First-principles data

Ge5Si5C2 (Pm), antimony dopant on a germanium site (site 2 of 5), 1 in every 20 substituted by DFT (PBEsol) (remark: doubtful) → substitution energy 0.75 eV
NbMoSe4 (P-6m2), vanadium dopant on a molybdenum site, 1 in every 4 substituted by PBE+D3(BJ) → substitution energy 0.14 eV
TaNbP2 (Imm2), S substituting for P (next to 4 Nb and 2 Ta), 1 in 18 by PET-OMat-S+D3(BJ) (machine-learned potential) → substitution energy -0.38 eV
Y4SeSTe4 (Imm2), iodine dopant on a tellurium site (site 1 of 2), 1 in every 12 substituted by PET-OMat-S (machine-learned potential) → substitution energy -0.06 eV
LaMn2Li3 (P6/mmm), lutetium dopant on a lanthanum site, 1 in every 6 substituted by DFT (PBEsol) → substitution energy 0.25 eV
stishovite (SiO2), hafnium dopant on a silicon site, 1 in every 8 substituted by DFT (LDA) (remark: doubtful: it includes the strain energy of another functional's geometry) → substitution energy -0.02 eV
NbWS3Se (P1), bromine dopant on a selenium site (next to 2 Nb and 1 W), 1 in every 4 substituted by r2SCAN+D3(BJ) → substitution energy -0.51 eV
LaCuGa3 (I4mm), cobalt dopant on a copper site, 1 in every 5 substituted by DFT (PBEsol) (remark: doubtful) → substitution energy 0.21 eV
CaHgGeSe3 (P-6), indium dopant on a germanium site, 1 in every 6 substituted by optB88-vdW (remark: doubtful: it includes the strain energy of another functional's geometry) → substitution energy -0.58 eV
A15 Nb3Sn (Pm-3n), bismuth dopant on a tin site, 1 in every 8 substituted by DFT (PBE) (remark: doubtful: it includes the strain energy of another functional's geometry) → substitution energy 0.78 eV
SnGe2Sb2Te6 (Cm), gallium dopant on a germanium site (site 1 of 2), 1 in every 6 substituted by PET-MAD-S 1.6 (machine-learned potential) (remark: doubtful: it includes the strain energy of another functional's geometry) → substitution energy -0.35 eV
BaZrAg2Sb4 (P4mm), hafnium dopant on a zirconium site, 1 in every 4 substituted by DFT (PBEsol) (remark: doubtful: it includes the strain energy of another functional's geometry) → substitution energy 0.65 eV
Ge2BiSbTe5 (R3m), hafnium dopant on a bismuth site, 1 in every 4 substituted by optB88-vdW (remark: doubtful: it includes the strain energy of another functional's geometry) → substitution energy -1.01 eV
SnGe3 (P3m1), antimony dopant on a germanium site (next to 4 Ge), 1 in every 27 substituted by DFT (PBEsol) → substitution energy 0.46 eV
Sc2In2GaN5 (Cm), sulfur dopant on a nitrogen site (site 4 of 5), 1 in every 15 substituted by SevenNet-0 (machine-learned potential) → substitution energy 0.60 eV
2H-AlN, cadmium dopant on an aluminum site, 1 in every 18 substituted by DFT (r2SCAN) (remark: doubtful) → substitution energy 6.53 eV
GaVC2 (P1), mercury dopant on a gallium site (site 5 of 5), 1 in every 10 substituted by PET-OMat-S (machine-learned potential) → substitution energy 2.63 eV
R8 Si (R-3), arsenic on a lattice site (site 2 of 2), 1 in every 32 substituted by PET-OMat-S (machine-learned potential) → substitution energy 0.15 eV
GaAl4Sb5 (Cm), Cd substituting for Al (site 1 of 2), 1 in 12 by SevenNet-0+D3(BJ) (machine-learned potential) → substitution energy 0.18 eV
dolomite-type BaB2TiO6 (R-3), Sb substituting for Ti, 1 in 4 by DFT (PBEsol) → substitution energy 6.63 eV
alpha-Si3N4, vanadium dopant on a silicon site (site 1 of 2), 1 in every 12 substituted by DFT (LDA) (remark: doubtful: it includes the strain energy of another functional's geometry) → substitution energy 1.96 eV
Ru2GeSi (P4/mmm), aluminum dopant on a germanium site, 1 in every 8 substituted by PET-MAD-S 1.6 (machine-learned potential) → substitution energy -1.59 eV
Ti3Co3Ge2Si (P3), As substituting for Ge (next to 3 Co and 6 Ti), 1 in 6 by DFT (PBEsol) → substitution energy -0.55 eV
SnGe7 (Pmm2), bismuth dopant on a tin site, 1 in every 4 substituted by DFT (PBE) (remark: doubtful: it includes the strain energy of another functional's geometry) → substitution energy 0.69 eV
KCdSb (P4/nmm), S substituting for Sb, 1 in 8 by TPSS (remark: doubtful: it includes the strain energy of another functional's geometry) → substitution energy -0.44 eV
NaInSe2 (R-3m), As substituting for Se, 1 in 14 by DFT (PBEsol) → substitution energy 2.17 eV
InTe (I4/mcm), selenium dopant on a tellurium site, (001)-oriented, in-plane biaxial strain of +1%, 1 of 16 sites doped by PET-OMAD-S (machine-learned potential) → substitution energy -0.25 eV
Zr3NbC4 (R-3m), hafnium dopant on a zirconium site (site 1 of 2), 1 in every 12 substituted by DFT (PBEsol) → substitution energy -0.08 eV
WS2 (P6_3/mmc), iodine dopant on a sulfur site, 1 in every 16 substituted by DFT (PBEsol) (remark: doubtful: it includes the strain energy of another functional's geometry) → substitution energy 2.55 eV
MgCdTe2 (P3m1), antimony dopant on a tellurium site (next to 3 Cd and 1 Mg), 1 in every 18 substituted by PET-OMat-S (machine-learned potential) → substitution energy 1.35 eV
FeCoNi (I4mm), Al substituting for Co, 1 in 9 by DFT (PBEsol) → substitution energy -1.27 eV
ThGeTe (I4/mmm), Cl substituting for Te, 1 in 10 by DFT (r2SCAN) → substitution energy -0.93 eV